With r2SCAN meta-GGA, we obtain for a neutral P self-interstitial in Al<sub>2</sub>GaN<sub>2</sub>P (P3m1) (24-atom supercell, referenced to the pure elements) a formation energy of 4.1 eV.

With PET-OMAD-S+D3(BJ) (machine-learned potential), we obtain for a neutral Ba vacancy defect in barium gold oxide BaAu<sub>2</sub>O<sub>2</sub> (I4<sub>1</sub>/amd) (30-atom supercell, referenced to the pure elements) a formation energy of 6.1 eV.

With r2SCAN+rVV10, we obtain for a neutral Ga vacancy (site 2 of 2) in In2Ga3P5 (I-4m2) (30-atom cell, from the pure elements) a formation energy of 4.8 eV.

Calculations on a neutral P vacancy (next to 7 Co and 2 Nb) in Nb2Co12P7 (P-6) (42-atom cell, from the pure elements) with GGA-PBEsol yield a formation energy of 3.9 eV.

Calculations on a neutral C vacancy defect (next to 6 Ti) in ordered Hf<sub>0.5</sub>Ti<sub>1.5</sub>C (P-3m1) (36-atom supercell, referenced to the pure elements) with HSE06 hybrid DFT (remark: doubtful: it includes the strain energy of another functional's geometry) yield a formation energy of 3.0 eV.

Calculations on a neutral Ti self-interstitial in titanium copper silicide Ti<sub>4</sub>CuSi<sub>4</sub> (C2/m) (27-atom supercell, referenced to the pure elements) with PET-OMat-S (machine-learned potential) yield a formation energy of 2.9 eV.

Calculations on a neutral Te-on-Hg antisite (site 2 of 2) in Cd3Hg2Te5 (Cm) (30-atom cell, from the pure elements) with HSE06 hybrid DFT (remark: doubtful: it includes the strain energy of another functional's geometry) yield a formation energy of 1.9 eV.

Calculations on a neutral Sb vacancy defect in Zr<sub>6</sub>GeSb<sub>2</sub> (P31m) (27-atom supercell, referenced to the pure elements) with PET-OMAD-S (machine-learned potential) yield a formation energy of 3.8 eV.

With r2SCAN+SOC, we obtain for a neutral Zr vacancy defect (site 1 of 2) in ordered ZrW<sub>0.5</sub>Mo<sub>0.5</sub>C<sub>2</sub> (P2/m) (32-atom supercell, referenced to the pure elements) (remark: doubtful: it includes the strain energy of another functional's geometry) a formation energy of 5.2 eV.

With PET-MAD-S 1.6 (machine-learned potential), we obtain for a neutral Cu interstitial in CdHgZn2Te4 (Amm2) (32-atom cell, from the pure elements) a formation energy of 1.2 eV.

Calculations on a neutral Nb vacancy (8-fold site) in Nb3Ru5B2 (P4/mbm) (40-atom cell, from the pure elements) with MACE-MPA-0 (machine-learned potential) yield a formation energy of 2.4 eV.

With vdW-DF2, we obtain for a neutral La-on-Ru antisite (7-fold site) in La8Ru3Pt2 (P-1) (26-atom cell, from the pure elements) (remark: doubtful: it includes the strain energy of another functional's geometry) a formation energy of 1.6 eV.